First-principles data

Crystal  System  Functional  Remark  Result
a-HfO<sub>2</sub> with a surface OH coverage of 6.7 per nm²  reaction [C4H4N]* + HfCl4 → Cl* + [C4H4N]HfCl3 at a full inhibitor layer of pyrrole (bound by pyrrole + OH* → C4H4N* + H2O; 3.3 per nm²), 1.19 nm² surface unit cell, gas-phase pressure of 10 Pa  transition-state theory on r²SCAN+rVV10  not checked against measurements; from a constrained structure, not a true saddle; one patch of a glass that a learned potential made; the products lie above the transition state; with estimated vibrations  Arrhenius activation energy for reaction from the adsorbed state (250 °C) 0.51 eV; log10 A (s⁻¹), reaction from the adsorbed state, 250 °C 13.1; decadic logarithm of the rate coefficient in s⁻¹ for reaction out of the adsorbed state at 250 °C 8.2; log10 of the reactive sticking coefficient at 250 °C -1.1
bare Mo(110) surface  reaction SiH2(NEt2)2 → C8H21N2Si* + H* (by C-H scission; SiH2(NEt2)2 = bis(diethylamino)silane) at a full inhibitor layer of butanethiol (bound by BuSH → C4H9S* + ½ H2; 5.9 per nm²), less one molecule per cell,, 1.54 nm² surface unit cell, gas-phase pressure of 10 Pa  transition-state theory on optB88-vdW//r²SCAN+rVV10  not checked against measurements; an unconfirmed saddle; with estimated vibrations  Arrhenius activation energy for reaction from the adsorbed state (250 °C) 1.55 eV; decadic logarithm of the rate coefficient in s⁻¹ for reaction out of the adsorbed state at 250 °C -3.3; lg(k<sub>rev</sub>/s⁻¹), T = 250 °C 4.0; log10 of the reactive sticking coefficient at 250 °C -15.8
bare W(110) surface  reaction [CH3O3S]* + Mo(CO)6 → [CH3O3S]Mo(CO)5* + CO at a full inhibitor layer of methanesulfonic acid (bound by MeSO3H → CH3SO3* + ½ H2; 6.1 per nm²), less one molecule per cell,, 1.48 nm² surface unit cell, gas-phase pressure of 10 Pa  transition-state theory on optB88-vdW//r²SCAN+rVV10  not checked against measurements; with estimated vibrations  Arrhenius activation energy for reaction from the adsorbed state (250 °C) 1.27 eV; decadic logarithm of the rate coefficient in s⁻¹ for reaction out of the adsorbed state at 250 °C -2.2; lg(k<sub>rev</sub>/s⁻¹), T = 250 °C 4.1; log10 of the reactive sticking coefficient at 250 °C -14.6
bare Ru(0001)  reaction Hf(MeCp)2Me(OMe) → C14H19HfO* + H* (by C-H scission; Hf(MeCp)2Me(OMe) = methoxo(methyl)bis(methylcyclopentadienyl)hafnium) at a full inhibitor layer of acetic acid (bound by AcOH → C2H3O2* + ½ H2; 7.6 per nm²), 1.57 nm² cell, gas at 10 Pa  transition-state theory on optB88-vdW//r²SCAN+rVV10  not checked against measurements; from a constrained structure, not a true saddle; the inhibitors move aside, over an unknown barrier; with estimated vibrations  Arrhenius activation energy for reaction from the adsorbed state (250 °C) 4.30 eV; decadic logarithm of the rate coefficient in s⁻¹ for reaction out of the adsorbed state at 250 °C -30.9; log10 of the reactive sticking coefficient at 250 °C -43.1
bare Cu(111)  reaction [C4H10O3P]* + Ru(tmm)(CO)3 → [C4H10O3P]Ru(tmm)(CO)2* + CO (Ru(tmm)(CO)3 = tricarbonyl(trimethylenemethane)ruthenium) at a full inhibitor layer of butylphosphonic acid (bound by BuPO3H2 → PC4H10O3* + ½ H2; 5.4 per nm²), less one molecule per cell,, 1.48 nm² cell, gas at 10 Pa  transition-state theory on rev-vdW-DF2//r²SCAN+rVV10  not checked against measurements; from a constrained structure, not a true saddle; the products lie above the transition state; the reference layer relaxed to a lower form; the top may be a constrained point on the way into the layer; with estimated vibrations  Arrhenius activation energy for reaction from the adsorbed state (250 °C) 3.16 eV; decadic logarithm of the rate coefficient in s⁻¹ for reaction out of the adsorbed state at 250 °C -18.4; log10 of the reactive sticking coefficient at 250 °C -36.5
H-terminated Si(100)-(2×1), one H per surface dimer atom  reaction Ru(tmm)(CO)3 → Ru(tmm)(CO)2* + CO (Ru(tmm)(CO)3 = tricarbonyl(trimethylenemethane)ruthenium), 1.18 nm² surface unit cell, gas-phase pressure of 10 Pa  transition-state theory on rev-vdW-DF2//r²SCAN+rVV10  this method missed its lab check on sticking probabilities; with estimated vibrations  Arrhenius activation energy for reaction from the adsorbed state (250 °C) 1.63 eV; decadic logarithm of the rate coefficient in s⁻¹ for reaction out of the adsorbed state at 250 °C -2.0; lg(k<sub>rev</sub>/s⁻¹), T = 250 °C 3.8; log10 of the reactive sticking coefficient at 250 °C -16.6
a-SiO<sub>2</sub> with a surface OH coverage of 4.1 per nm²  reaction O-H* + HfCl4 → O-HfCl3* + HCl at a full inhibitor layer of CF3COOH (bound by CF3COOH + OH* → C2O2F3* + H2O; 3.4 per nm²), less one molecule per cell,, 1.45 nm² surface unit cell, gas-phase pressure of 10 Pa  transition-state theory on HSE06-D3(BJ)//r²SCAN+rVV10  not checked against measurements; one patch of a glass that a learned potential made; the slab has a lower form; with estimated vibrations  Arrhenius activation energy for reaction from the adsorbed state (250 °C) 0.57 eV; decadic logarithm of the rate coefficient in s⁻¹ for reaction out of the adsorbed state at 250 °C 7.6; lg(k<sub>rev</sub>/s⁻¹), T = 250 °C 12.0; log10 of the reactive sticking coefficient at 250 °C -1.4
TiN (100), bare  reaction SiMe3Cl → SiC3H9* + Cl* (SiMe3Cl = chlorotrimethylsilane), 1.16 nm² surface unit cell, gas-phase pressure of 10 Pa  transition-state theory on r²SCAN+rVV10  this method missed its lab check on sticking probabilities; its electronic state is in doubt; with estimated vibrations  Arrhenius activation energy for reaction from the adsorbed state (250 °C) 1.02 eV; log10 A (s⁻¹), reaction from the adsorbed state, 250 °C 11.7; decadic logarithm of the rate coefficient in s⁻¹ for reaction out of the adsorbed state at 250 °C 1.8; lg(k<sub>rev</sub>/s⁻¹), T = 250 °C -5.2; log10 of the reactive sticking coefficient at 250 °C -8.5